Computed values

Task: estimate the PET-OMat-S (machine-learned potential) result for neutral Vac_{Si} in tetragonal PtPdSi (I-4m2, #119) (24-atom cell, from the pure elements) (remark: doubtful).
Answer: formation enthalpy 1.73 eV

Q: What does GGA-PBEsol give for the (0001) facet of C40 TaSi₂ (P6₄22, #181) (4.4 Å film)?
A: The work function Φ is 4.42 eV.
Experimentally, TaSi2 (P6222) has a work function of 4.71 eV (298 K).

Task: estimate the WC result for Sb_{Se} (site 3 of 5) in a sheet of Sn₃SSe₅ (1 in 15).
Answer: largest on-site spin moment 0.131 μB

Task: estimate the GGA-PBEsol result for monoclinic ordered Cs₂Sn₀.₅Ge₀.₅I₀.₅Cl₅.₅ (Cm, #8).
Answer: hole effective mass (harmonic mean over directions) 1.255 m0 and energy of mixing ΔE_mix (reference states: Cs₄SnGeCl₁₂ and Cs₄SnGeI₁₂, both in space group R-3m) 7.425 meV per atom

Task: estimate the GGA-PBE result for B20 NiSi.
Answer: ΔH_f -0.41 eV/atom
Experimentally, NiSi (Pnma) has a formation enthalpy of -89.6 kJ/mol (298 K).

Q: What does GGA-PBE give for neutral Vac_{Ta} in monoclinic TaW₆Mo (P2/m, #10) (32-atom cell, from the pure elements) (remark: doubtful: it includes the strain energy of another functional's geometry)?
A: The formation enthalpy is 3.63 eV.

Task: estimate the GFN1-xTB (tight binding) result for orthorhombic GaAl₂As₃ (Immm, #71).
Answer: G_VRH 29.51 GPa, Hill Young's modulus E_H 78.97 GPa and Hill-averaged Poisson ratio 0.338

Q: What does GGA-PBE give for the (11-20) facet of WC-type WN (7.2 Å film)?
A: The mean NN distance is 2.139 angstrom, the slab thickness d between the centres of the outermost atoms is 5.599 angstrom and the min. internuclear distance is 2.104 angstrom.

Task: estimate the r²SCAN result for the (001) surface of beta-Ga2O3 (C2/m) (16.9 Å film).
Answer: electron affinity 5.31 eV
In experiments on Ga2O3 (C2/m), the electron affinity is 4 eV (approximate).

Task: estimate the PET-OMat-S (machine-learned potential) result for neutral Vac_{In} (next to 2 As, 1 P and 1 Sb) in monoclinic In₃PAsSb (Cm, #8) (36-atom cell, from the pure elements).
Answer: formation enthalpy 2.83 eV

Task: estimate the GGA-PBEsol result for S_{P} in rhombohedral ordered AlP₀.₅As₀.₅ (R3m, #160) (1 in 7).
Answer: cell parameter a 3.933 angstrom, c-axis length 19.28 angstrom, average bond length at the dopant site (4 nearest neighbors) 2.448 angstrom and volumetric strain based on volume per atom -0.593 %

Q: What does rSCAN give for a neutral Na interstitial in Na6CdCl8 (Fm-3m) (30-atom cell) (remark: doubtful)?
A: The net μ_spin per cell is 0.000 μB and the largest on-site spin moment is 0.000 μB.

Task: estimate the HSE06@PBE result for the (0001) surface of akimotoite (MgSiO3) (R-3) (18.3 Å film).
Answer: computed minimum direct energy gap 5.769 eV
In experiments on bulk MgSiO3 (enstatite, Pbca), the band gap is 8.8 eV (300 K, normal-incidence specular reflectance).

Q: What does mBJ give for monoclinic ordered Mg₀.₅Zn₀.₅SiO₃ (C2/c, #15)?
A: The electron effective mass is 0.50 m0.

Q: What does GGA-PBEsol give for tetragonal FeCo₃PdNi₃ (P-4m2, #115)?
A: The cell parameter a is 3.542 angstrom, the c-axis length is 7.056 angstrom, the density is 9.663 g/cc, the mean NN distance is 2.463 angstrom and the average distance d_avg from Pd to the 12 nearest atoms is 2.534 angstrom.

Q: What does GGA-PBEsol give for the (110) surface of zinc-blende ZnSe (F-43m) (6.1 Å film)?
A: The computed minimum direct energy gap is 1.957 eV.
As measured, bulk ZnSe (F-43m) has a band gap of 2.7 eV (bulk).

Task: estimate the RPBE result for the (110) facet of white tin (Sn) (6.2 Å film) (remark: doubtful: it includes the strain energy of another functional's geometry).
Answer: surface energy 0.46 J/m2
Experiment gives Sn (I41/amd) a mean surface energy of 0.685 J/m² (solid-vapour, at the melting point).

Q: What does RPBE give for the (110) surface of FeRu (P4/mmm) (7.3 Å film) (remark: doubtful)?
A: The work function Φ is 4.71 eV.

Q: What does HSE give for a neutral Br interstitial in CsAlBr4 (Pnma) (24-atom cell)?
A: The computed largest gap near E_F is 2.903 eV, the computed energy gap between occupied and unoccupied states is 1.886 eV, the net μ_spin per cell is 1 μB and the largest on-site spin moment is 0.495 μB.

Task: estimate the GGA-PBEsol result for neutral Cᵢ in monoclinic CsSrGa₄H₄ (P2/m, #10) (40-atom cell, from the pure elements).
Answer: formation enthalpy 2.00 eV

Q: What does r²SCAN give for Y_{Hf} in Cu3Au-type HfIr₃ (1 in 8)?
A: The average DOS within approximately ±0.4 eV of the Fermi level is 0.688 states/eV per atom.

Task: estimate the WC result for monoclinic HfTi₅N₆ (P2/m, #10).
Answer: average DOS within approximately ±0.4 eV of the Fermi level 0.391 states/eV per atom

Task: estimate the PET-OMAD-S (machine-learned potential) result for AlInPAs (Cm).
Answer: energy of mixing ΔE_mix (reference states: Al₂PAs and In₂PAs, both in space group Cm) 1.579 meV per atom

Q: What does GGA-PBEsol give for rhombohedral ordered MnHf₀.₅Ti₀.₅O₃ (R3, #146)?
A: The computed largest gap near E_F is 0.786 eV and the computed energy gap between occupied and unoccupied states is 0.786 eV.